Au3Zn2Al (Cmmm), at p = 5 GPa by HSE06 hybrid DFT => volume 15.4 A^3/atom
K2ThAu2Te4 (C2/m) by r2SCAN meta-GGA (remark: without LO-TO splitting) => highest phonon wavenumber at q = 0 (without LO–TO splitting) 149 cm-1
GaAt3 (C2/m) by BEEF-vdW => volume 45.2 A^3/atom
LaMgNi2Ga2 (P-3m1) by HSE06 hybrid DFT => bulk modulus B 85 GPa
TaRh2Al (P4/mmm) by OFR2 => enthalpy of formation -0.80 eV atom⁻¹
In3Al2P3Sb2 (R3m) by DFT (PBEsol) => volume 26.8 A^3/atom
LaCr2Si2C (P4/mmm), -1% axial strain in the [001] direction by SevenNet-0 (machine-learned potential) => total energy per atom referenced to zero strain 0.696 meV/atom, σ_uniaxial (tensile > 0) -1.519 GPa
Ba3CaIr2Ag2N2 (Fmmm) by MACE-MPA-0 (machine-learned potential) => enthalpy of formation -0.40 eV atom⁻¹
Al2Se5 (I4/m), +2% axial strain in the [100] direction by SOGGA11-X => calculated direct gap Eg,dir 4.039 eV
MgVO2 (C2/m) by HSE06+BSE => binding energy Eb of the lowest-energy direct exciton 2.735 eV
L12 TiPd3, +1.5% equibiaxial strain in (111) by HISS => mean Fermi speed 3.251 10⁵ m/s, total energy per atom referenced to zero strain 7.825 meV/atom, average in-plane stress (σxx + σyy)/2 (tensile > 0) 5.455 GPa
ScZrRh2 (P4/mmm) by r2SCAN meta-GGA => volume 17.2 A^3/atom
Al5P4As (I-4m2) by DD-r2SCANH => calculated bandgap energy 2.48 eV
CsKBr2 (Fm-3m) by DFT-LDA => volume 32.1 A^3/atom
Na2AsH (I4mm) by mTASK => hole effective mass mh* harmonically averaged over directions 0.957 mₑ
BaTiNb2O8 (P-3m1), -1.5% axial strain in the [11-20] direction by r2SCAN meta-GGA => total energy per atom referenced to zero strain 1.049 meV/atom, σ_uniaxial (tensile > 0) -1.307 GPa
Cs4Na2AsP (P-6m2) by HSE06 hybrid DFT (remark: doubtful: it relaxed to a cell whose proportions differ from the given one's by over 8%) => lowest optical phonon frequency at Γ (imaginary shown as negative) 14.73 cm-1
TiRhAl2 (I4/mmm), at p = 4.5 GPa by HSE06 hybrid DFT (remark: without LO-TO splitting) => highest phonon wavenumber at q = 0 (without LO–TO splitting) 371 cm-1
Ge6SSeTe4 (P3m1), -3% equibiaxial strain in (0001) by HSE06 hybrid DFT (remark: doubtful: so small a gap may close between the k-points) => calculated bandgap energy 0.08 eV
K2CaZn2Te4 (C2/m) by MACE-MPA-0 (machine-learned potential) (remark: without LO-TO splitting) => highest phonon wavenumber at q = 0 (without LO–TO splitting) 186 cm-1
Hg4S2SeTe (P-4m2) by PBEsol+D3(BJ) (remark: doubtful: it includes the strain energy of another functional's geometry) => enthalpy of formation -0.16 eV atom⁻¹
Nb4AlC2As (P-6m2) by HISS+SOC => calculated bandgap energy 0.00 eV
rhombohedral Bi (R-3m), uniaxial strain ∥ [1-100]: +3%, transverse dimensions constant by HSE06 hybrid DFT => calculated bandgap energy 0.00 eV; vs expt.: unstrained Bi (R-3m): smallest direct gap 0.01 eV (0 K, L-point gap of a semimetal, indirect band overlap)
BaAuSn (P-6m2) by HSE06 hybrid DFT => θD^el 173.4 K